Calculated properties

Experiment gives O3ScY (amorphous) a band gap of 6.0 eV (film).
Task: estimate the HSE03 result for O3ScY (#161).
Answer: calculated Eg 6.00 eV

When La2O3 (C-form, Ia-3) is measured, the optical gap is 5.6 eV (film, onset of strong absorption, UV absorption edge).
Task: estimate the HSE06@PBE result for cubic La2O3 (Ia-3) (+1.6% biaxial strain in the (111) plane).
Answer: calculated Eg 5.13 eV

Task: estimate the DFT-PBE result for BaO6PbSn2 (#25).
Answer: calculated Eg 0.61 eV

Task: estimate the HSE06@PBE result for MgO3Pb2 (#99).
Answer: calculated Eg 2.66 eV

Task: estimate the DFT-PBEsol result for HfMo4N6Zr (#164) (ε_[0001] = -3%, uniaxial).
Answer: calculated Eg 0.00 eV

Task: estimate the r²SCAN+D3(BJ)-ATM result for Mg2GaVP4 (I-4) (+2% biaxial strain in the (100) plane).
Answer: calculated Eg 0.19 eV

Task: estimate the AM05 result for BaSrZr2O6 (P4/mmm).
Answer: calculated Eg 3.22 eV

Experimentally, Ga0.5In0.5Sb (alloy, F-43m) has a band gap of 0.34 eV.
Task: estimate the LAK result for InGaSb2 (R-3m).
Answer: calculated Eg 0.00 eV

Q: What does DFT-HSE06 give for GeMgO6Sc2 (#14) (at p = 10 GPa)?
A: The calculated Eg is 6.50 eV.

Q: What does DFT-PBEsol give for AuBiO6Sn2 (#25)?
A: The calculated Eg is 0.52 eV.

Q: What does DFT-r2SCAN give for AgCd4In2Ir (#160)?
A: The calculated Eg is 0.00 eV.

Task: estimate the DFT-PBEsol result for BiKO3Zn4 (#187).
Answer: calculated Eg 0.00 eV